DFT results

formula	symmetry	case	method	work function φ [eV]	measured
Hg	P63/mmc	(11-20) surface, 11.4 Å film	DFT-LDA	3.37	Hg (solid, R-3m): work function 4.43 eV (polycrystal, 173 K)